Simulation summary

Compound  System  Functional  Remark  Mean initial-state ΔEB(O 1s) relative to the same atoms with no defect [eV]
amorphous InGaZnO4 quenched at 270 K/ps  17 non-hydroxyl O atoms (those within 4 Å of the defect) at an O vacancy holding two H (charge +2; as one H on metal and a hydroxyl; the missing O was bonded to 2 In and 2 Ga; nearest metals Ga at 1.8 Å, In at 2.0 Å, Ga at 2.4 Å, In at 2.6 Å and In at 3.7 Å)  r2SCAN  not checked against measurements; a learned potential made the glass; without the cell's charged background, about 0.2 eV higher per unit of positive charge  0.30